formula & system & method & remark & result \\
\hline
clean (110) facet of W & reaction Ta(NMe2)5 → Ta(NMe2)4* + NMe2* (Ta(NMe2)5 = pentakis(dimethylamido)tantalum) at a full inhibitor layer of butanethiol (bound by BuSH → C4H9S* + ½ H2; 6.1 per nm²), 10 Pa gas pressure, 1.48 nm² cell & transition-state theory on optB88-vdW//r2SCAN+rVV10 & not checked against measurements; a surface atom is drawn up, over an unknown barrier; from a constrained structure, not a true saddle; its electronic state is in doubt; with estimated vibrations & log10 k$_{fwd}$ (k$_{fwd}$ in s⁻¹, adsorbed reactant) at 250 °C -91.7 \\
(2×2)-O/Ru(0001) with 1/4 ML of O at hcp sites & reaction Ru(EtCp)2 → C14H17Ru* + H* (by C-H scission, on the surface's metal atoms; Ru(EtCp)2 = bis(ethylcyclopentadienyl)ruthenium) at a full inhibitor layer of (dimethylamino)trimethylsilane (bound by SiMe3(NMe2) → SiC3H9* + C2H6N*; 1.1 per nm²), in-plane cell area 1.76 nm² & optB88-vdW//r2SCAN+rVV10 & not checked against measurements; the inhibitors move aside, over an unknown barrier & transition-state energy referenced to the reactants at infinite separation 0.35 eV; surface reaction barrier starting from the adsorbed state 1.51 eV; increase in TS energy caused by the inhibitor, relative to the uninhibited surface, each at its best site 1.28 eV; ΔE$_{rxn}$ (separated reactants → adsorbed products) -0.50 eV \\
clean (100)-oriented TiN surface & reaction Mo(cht)(CO)3 → Mo(cht)(CO)2* + CO* (and then CO leaves to the gas; Mo(cht)(CO)3 = tricarbonyl(cycloheptatriene)molybdenum) at a full inhibitor layer of ethanol (bound by EtOH → C2H5O* + ½ H2; 6.7 per nm²), in-plane cell area 1.78 nm² & rev-vdW-DF2//r2SCAN+rVV10 & not checked against measurements; a higher saddle may lie on the way; from a constrained structure, not a true saddle; its electronic state is in doubt & surface reaction barrier starting from the adsorbed state 2.49 eV \\
methylated amorphous SiO2 (a model of SiOCH), with 2.8 Si-CH3 and 1.4 OH per nm² & reaction C2H3O2* + HCl → AcOH + Cl* at a full inhibitor layer of acetic acid (bound by AcOH + OH* → C2H3O2* + H2O; 0.7 per nm²), 1.45 nm² cell & r2SCAN+rVV10 & this method missed its lab check on layers' densities and losses; one patch of a glass that a learned potential made; the slab may have a lower form & ΔE$_{rxn}$ (separated reactants → adsorbed products) -0.29 eV; net reaction energy with reactants and products at infinite separation 0.10 eV; reaction energy for desorption of the gaseous product 0.39 eV \\
amorphous HfO$_2$ surface bearing 6.7 OH groups per nm² & reaction O-H* + Hf(NMe2)4 → O-Hf(NMe2)3* + HNMe2 (Hf(NMe2)4 = tetrakis(dimethylamido)hafnium) at a full inhibitor layer of 1,2-ethanedithiol (bound by ethanedithiol + OH* → C2H5S2* + H2O; 3.3 per nm²), less one molecule per cell,, 10 Pa gas pressure, 1.19 nm² cell & transition-state theory on HSE06-D3(BJ)//r2SCAN+rVV10 & not checked against measurements; from a constrained structure, not a true saddle; one patch of a glass that a learned potential made; with estimated vibrations & log10 of the reaction probability per surface collision at 250 °C 0.0 \\
clean (111) facet of Cu & reaction Ru(tmm)(CO)3 → Ru(tmm)(CO)2* + CO* (Ru(tmm)(CO)3 = tricarbonyl(trimethylenemethane)ruthenium) at a full inhibitor layer of octylphosphonic acid (bound by OctPO3H2 → PC8H18O3* + ½ H2; 5.4 per nm²), less one molecule per cell,, in-plane cell area 1.48 nm² & r2SCAN+rVV10 & not checked against measurements; a structure isn't fully relaxed; a surface atom is drawn up, over an unknown barrier; from a constrained structure, not a true saddle; the inhibitors move aside, over an unknown barrier; the reference layer relaxed to a lower form & transition-state energy referenced to the reactants at infinite separation 3.60 eV; surface reaction barrier starting from the adsorbed state 3.96 eV; increase in TS energy caused by the inhibitor, relative to the uninhibited surface, each at its best site 4.22 eV \\